Calculated properties

r2SCAN run on tetragonal Ba₄Mg₃Au (P4/mmm) finished: Im ε_inter at ħω = 0.5 eV = 40, Im ε_inter at ħω = 0.75 eV = 28, Im ε_inter at ħω = 1 eV = 17, Im ε_inter at ħω = 1.25 eV = 11, Im ε_inter at ħω = 1.5 eV = 7.8, Im ε_inter at ħω = 2 eV = 12
r²SCAN+U run on orthorhombic Tl₂UF₆ (Immm) finished: hole effective density of states (Nv) at room temperature = 1.4e+20 cm⁻³, energy separation to the next valence band of the same spin = 0.21 eV, magnitude of the VBM offset between spin channels = 2.06 eV
r2SCAN run on orthorhombic NiRuIr₂ (Pmmm) finished: formation energy = 0.00 eV atom⁻¹
r2SCAN run on orthorhombic Ca₂Ir₃Ge₅ (Ibam) finished: volume-normalised absorption cross-section of a small spherical particle in water over 400–700 nm = 16 μm²/μm³, volume-normalised absorption cross-section of a small spherical particle in water over 700–1350 nm = 6.5 μm²/μm³
r2SCAN run on cubic CuIr₅S₈ (F4̄3m) finished: net μ_spin (SOC) = 1.77 μB per formula unit
r2SCAN run on hexagonal GdPtP (P6̄m2) finished: Im ε_inter at ħω = 3 eV = 12, Im ε_inter at ħω = 5 eV = 9.1
HSE06 run on orthorhombic Ta₂Pt₃Se₈ (Pbam) finished: calculated direct gap Eg^dir = 1.31 eV, calculated Eg (with SOC) = 1.14 eV, calculated minimum vertical band gap in the presence of SOC = 1.21 eV
r2SCAN run on orthorhombic Ni₆SnSb (Pmm2) finished: reflectivity for light of wavelength 450 nm = 41 %, reflectivity for light of wavelength 550 nm = 53 %, reflectivity for light of wavelength 633 nm = 58 %, reflectivity for light of wavelength 650 nm = 59 %
r2SCAN run on tetragonal ordered CaCu₂Sn₀.₅Ge₁.₅ (P4̄m2) finished: color coordinate L* = 75, redness (a*) = 11, CIELAB b* = 14, C* = 18
r2SCAN run on W2CoPt (I4/mmm) finished: minimum Co–Pt interatomic distance = 2.68 Å, first-neighbor distance r(W–W) = 2.68 Å
r2SCAN run on Ho2Cu2O5 (Pna21) (remark: 4f levels left out; 4f moments left out) finished: linear pressure coefficient of Eg = 4.5 meV/GPa, calculated band gap volume deformation potential = -0.60 eV, calculated derivative of the smallest direct gap with respect to ln V = -0.49 eV, slope of ln(magnetic moment) vs. ln(volume) = 0.08, K = 135 GPa
r2SCAN run on trigonal Ti₃TaSn₂C₂ (P3m1) finished: mean Bader basin volume V_Bader of Ti = 9.8 Å³, mean Bader basin volume V_Bader of Ta = 14.1 Å³, mean Bader basin volume V_Bader of Sn = 25.0 Å³, mean Bader basin volume V_Bader of C = 13.2 Å³
r2SCAN run on tetragonal Zr₄FeAl (P4/mcc) finished: density of states at the Fermi level = 0.95 per eV per atom
r²SCAN+U run on monoclinic MgV₄O₈ (Pm) finished: elastic stiffness C46 = -4.6 GPa
r2SCAN run on tetragonal BaTiCuAs₂ (I4̄m2) finished: real part ε1 of the complex permittivity for 633 nm light = 10, ε2 at 633 nm = 6.6
HSE06 run on Na3Mn2O6 (C2) finished: max. abs. magnetic moment per Mn atom (within atomic spheres) = 2.63 μB, max. abs. magnetic moment per O atom (within atomic spheres) = 0.28 μB
r2SCAN run on cubic Sr₂Ca₆RhAg (Fm3̄m) finished: density of states at the Fermi level = 0.53 per eV per atom
r²SCAN+rVV10 run on ScPuCl6 (C2/m) finished: absolute value of the spin moment μS at the Pu site (SOC included) = 4.52 μB, net μ_spin (SOC) = 4.85 μB per formula unit
r2SCAN run on IrCu5Ga2 (Pbam) finished: density of states at the Fermi level = 0.31 per eV per atom
r2SCAN run on tetragonal Zn₅Ga₄ (I4/mmm) finished: resistivity–mean free path product along the worst axis = 7.83 ×10⁻¹⁶ Ω m²
r²SCAN+rVV10 run on hexagonal WTe₂ (P6̄m2) finished: principal component of the electric field gradient at the tungsten site = -19.5 ×10²¹ V/m², quadrupole asymmetry parameter for tungsten = 0.00, principal component of the electric field gradient at the tellurium site = -17.6 ×10²¹ V/m², quadrupole asymmetry parameter for tellurium = 0.00
r2SCAN run on cubic RhPdInSn (F4̄3m) finished: volume = 17.2 Å^3/atom
r²SCAN+rVV10 run on triclinic BaAg₂SiTeSe₃ (P1) finished: elastic stiffness C11 = 53.6 GPa, elastic stiffness C12 = 30.2 GPa, elastic stiffness C13 = 24.9 GPa, elastic stiffness C22 = 55.0 GPa, elastic stiffness C23 = 30.9 GPa, elastic stiffness C33 = 75.8 GPa
r2SCAN run on tetragonal ScNiAl₅ (P4/mmm) finished: color coordinate L* = 80, redness (a*) = -1, CIELAB b* = 3, C* = 3